non-crystalline SiO2 with 4.1 surface OH groups per square nanometer, bis(ethylcyclopentadienyl)ruthenium adsorbed on a full inhibitor layer of butylphosphonic acid (bound by BuPO3H2 + OH* → PC4H10O3* + H2O; 3.4 per nm²), surface cell area 1.45 nm² by HSE06-D3(BJ)//r²SCAN+rVV10 (remark: not checked against measurements; one patch of a glass that a learned potential made; the slab has a lower form) => molecular adsorption energy (negative if bound) -0.86 eV